Calculated properties

We ran HSE06 on a substitutional Cu impurity at the Si site (Cu_Si) in 3C-CSi (F-43m) (3C polytype, charge -1, spin 1, about C3v symmetry, nucleus: Si with 4 C at 1.84 to 1.90 Å, 3.13 Å from the atom with the most spin, mean of 3 alike) (remark: the isotropic part lacks core polarization) and found that its isotropic ²⁹Si hyperfine coupling a is 9.54 MHz and its axial ²⁹Si hyperfine coupling b (A∥ = a + 2b) is 0.22 MHz.